{"formula": "rhombohedral Ba5La3Se8", "sg": "R-3m", "xc": "r2SCAN+rVV10", "N(E_F) [per eV per atom]": 0.39}
{"formula": "tetragonal Sr2AuSn", "sg": "P4/mmm", "xc": "DFT-r2SCAN", "unscreened intraband plasma energy [eV]": 4.95, "unscreened plasma energy (minimum over polarisation directions) [eV]": 2.76, "lowest bulk plasmon energy [eV]": 10.94, "plasmonic quality factor −ε_1/ε_2 at 633 nm": 0.24, "solar absorptivity of the opaque material [%]": 37, "light transmittance τ_v of a 10 nm layer [%]": 36}